Calculated properties

Ge3 Se2 Te1 in #10
functional: PET-OMAD-S (machine-learned potential)
GH: 30.76 GPa
Hill-averaged Young's modulus: 78.92 GPa
Hill-averaged Poisson ratio: 0.283
longitudinal wave velocity of the polycrystalline aggregate: 4.090 km/s
shear sound speed (polycrystalline): 2.251 km/s
elastic Debye temperature θD: 262.8 K